Computed values

| Compound | System | Functional | Remark | ⁶⁷Zn quadrupole coupling C_Q (eQV_zz/h) [MHz] |
|---|---|---|---|---|
| amorphous In-Zn oxide (In:Zn = 2:1) | Zn atom (bonded to 4 O at 1.91 to 2.22 Å), defect-free, quenched sample 3 | LAK on r2SCAN geometries | such values missed their lab check; a learned potential made the glass | 31.5 |